First-principles data

Task: estimate the r2SCAN+rVV10//rev-vdW-DF2 result for the reaction CCCC* → 2 C2* on Sc/Si-terminated ScSi(010) (axes c < a < b) (remark: the same calculation in rev-vdW-DF2 missed its lab check).
Answer: activation energy from the adsorbed reactant 0.70 eV

Task: estimate the rev-vdW-DF2 result for Mg in place of one Si atom 5.0 Å below the Ni/Si-terminated NiSi(010) surface (axes b < a < c).
Answer: h_Mg above the clean-surface top atomic plane -4.91 Å, Mg displacement from the ideal lattice site 0.15 Å, r(Mg–nearest Ni) 2.43 Å, r(Mg–nearest Si) 2.73 Å, Mg Bader charge 1.48 e and maximum host-atom displacement 0.27 Å